PBEsol predicts that Ti3ZrS7O (space group Cm) has a ΔHf of -1.5 eV atom⁻¹.

PBE+D3(BJ) gives Ta substituting for Hf (next to 5 S and 1 Se) in Hf2S2SeTe (space group Pm) (1 in 8) a DOS within ~0.4 eV of EF of 0.444 states/eV per atom.

PET-OMAD-S+D3(BJ) (machine-learned potential) predicts that Sb8Te3Se3 (space group C2/m) has a Voigt–Reuss–Hill shear modulus of 20.62 GPa, an aggregate Young's modulus Y (VRH) of 54.18 GPa and a largest normal-mode wavenumber at the simulation cell's Brillouin-zone center of 177.3 cm⁻¹.

HSE06@PBE predicts that a (001) slab of GeSi2 (space group C2/m) (hydrogen-terminated film, 3.8 Å thick) has a calculated minimum vertical band gap of 2.759 eV.

PET-OMat-S (machine-learned potential) predicts that the point defect V_N⁰ (next to 2 Al and 4 Sc) in AlScN2 (space group Cmmm) (+1.6% biaxial strain in the (110) plane (cubic {100}), 32-atom supercell, referenced to the pure elements) has a formation energy E_f of 3.5 eV.

SevenNet-0 (machine-learned potential) predicts that SnHfMg2O6 (space group R3) has a cell volume per atom of 12 Å³/atom.

HSE06 gives Pb2OFCl (space group Cmme) a calculated minimum vertical band gap of 3.716 eV.

PBEsol predicts that HfTiCN (space group P4/mmm) (remark: doubtful: it includes the strain energy of another functional's geometry) has a ΔHf of -1.6 eV atom⁻¹.

LDA predicts that Ni substituting for Al in Al4As3P (space group P-43m) (1 in 16) (remark: doubtful: the moment doesn't fit the electron count, so bands are partly filled on this k-mesh) has a total magnetic moment per cell of 1.892 Bohr magnetons and a maximum atom-resolved spin moment of 0.916 Bohr magnetons.

MACE-MPA-0+D3(BJ) (machine-learned potential) predicts that GaAlSc2O6 (space group R3) has a cell volume per atom of 10 Å³/atom.

r2SCAN gives the point defect Hg_In in Ag3InO2 (space group R-3m) (substitution level 1/4) a DOS within ~0.4 eV of EF of 0.115 states/eV per atom.

PET-MAD-S 1.6 (machine-learned potential) gives luzonite-type Ga3InN4 a cell volume per atom of 12 Å³/atom.